Simulation summary

alpha-quartz GeO2 (space group P3121), Fe on Ge's site | DD-RSH-CAM | minimum Fe–O interatomic distance in charge state +2: 1.73 Å | Fe dopant offset from the lattice site at q = +2: 0.05 Å | minimum Fe–O interatomic distance in charge state +1: 1.76 Å | Fe dopant offset from the lattice site at q = +1: 0.30 Å | minimum Fe–O interatomic distance in charge state 0: 1.80 Å | Fe dopant offset from the lattice site at q = 0: 0.11 Å
the reaction Ir(cod)Cp(g) + 5/11 (CH3)3CNH2(g) → Ir(s) + 1.795 cod(g) + 5/11 HCN(g), cod: 1,5-cyclooctadiene | RPBE//rev-vdW-DF2 (remark: this method missed its lab check, putting depositions too far uphill) | electronic energy change of the reaction, ΔE: 0.45 eV | free energy of reaction, ΔGr, at 200 °C and a partial pressure of 1 bar for each gas: -0.26 eV | free energy of reaction, ΔGr, at 300 °C and a partial pressure of 1 bar for each gas: -0.41 eV | free energy of reaction, ΔGr, at 400 °C and a partial pressure of 1 bar for each gas: -0.55 eV
[HfBr(OH)₃(H₂O)₂] species in an aqueous medium, distorted octahedral, singlet | B3LYP-D4/C-PCM with no outer waters | d(O–H) of the most positively charged hydrogen: 0.972 Å | zero-point energy correction: 221.9 kJ/mol | coordination number of the Hf center: 6
the gas-phase oxygen transfer RhCl3 + N2O → RhOCl3 + N2 | PBE0-D3(BJ)//ωB97X-D3(BJ) (remark: the same calculation in ωB97M-V missed its lab check on transition metals' reaction enthalpies; a ground state's spin is unsure) | enthalpy of reaction at 298 K: -83.0 kJ/mol
m-HfO₂, oxygen divacancy, charge 0, on the O site with 4 Hf at 2.14 to 2.25 Å | r²SCAN (remark: such values missed their lab check) | initial-state O 1s core-level binding-energy shift relative to the perfect crystal, averaged over 2 atoms 2.4 Å from the defect center: 0.08 eV | initial-state O 1s core-level binding-energy shift relative to the perfect crystal, averaged over 2 atoms 2.8 Å from the defect center: 0.05 eV | initial-state O 1s core-level binding-energy shift relative to the perfect crystal, averaged over 2 atoms 3.0 Å from the defect center: 0.12 eV | initial-state O 1s core-level binding-energy shift relative to the perfect crystal, averaged over 2 atoms 3.6 Å from the defect center: 0.00 eV | initial-state O 1s core-level binding-energy shift relative to the perfect crystal, averaged over 2 atoms 3.8 Å from the defect center: 0.19 eV
a 2-atom Sb cluster on bare AlN(10-10), lowest form found, unreacted with the surface | PBEsol (remark: the same calculation in r2SCAN+rVV10 missed its lab check) | cluster binding energy per atom vs. separated adatoms on the surface (positive = bound): 0.84 eV | ΔE for detaching one adatom to infinite separation on the surface: 1.69 eV | Eb = (E_slab + n E_atom − E_cluster/slab)/n: 3.28 eV
otherwise H-saturated Si(001)(2×1), reaction GeH4(g) → GeH3* + H* (dissociative adsorption) at the two atoms of one dimer (bare Ge and bare Ge), 2.36 nm² cell | transition-state theory on HSE06-D3(BJ)//r2SCAN+rVV10 (remark: r2SCAN+rVV10 missed its lab check on barriers) | log10[k(800 °C)/s⁻¹], starting from the adsorbed state: 9.6 | log10[k(1000 °C)/s⁻¹], starting from the adsorbed state: 10.0
amorphous InGaZnO4 of low density (4.75 g/cm³), Ga atom (bonded to 4 O; 3.16 Å from the defect) at an O vacancy holding one H (charge -1; as H on metal; the missing O was bonded to 2 In, 1 Ga and 1 Zn; nearest metals Zn at 2.1 Å, Ga at 2.2 Å, In at 2.6 Å, Ga at 3.2 Å and In at 3.2 Å) | r²SCAN (remark: not checked against measurements; a learned potential made the glass; it may ionize in a larger cell; metals trap two of the electrons, and in HSE06 such forms are almost never as stable as charge +1; includes a lasting rearrangement of the glass; without the cell's charged background, about 0.2 eV higher per unit of positive charge; with the core hole its sign may differ) | Ga 1s XPS binding energy shift (initial-state approximation) referenced to the mean of all Ga sites in the defect-free film: -0.12 eV | initial-state Ga 1s core-level binding energy shift relative to the same atom in the defect-free structure: 0.12 eV